{"compound": "wurtzite ZnO", "space_group": "P63mc", "system": "Ag on Zn's site next to Li on Zn's site, charge 0, spin 1, about Cs symmetry, nucleus: Ag with 4 O at 2.10 to 2.12 Å, part of the defect and with the most spin", "method": "r2SCAN on HSE06 geometries", "remark": "transition-metal guests' couplings missed their lab check; the orbital term is left out, and may be large", "Fermi contact term a for ¹⁰⁷Ag [MHz]": 68.9, "anisotropic ¹⁰⁷Ag hyperfine constant b (A∥ = a + 2b) [MHz]": -7.71}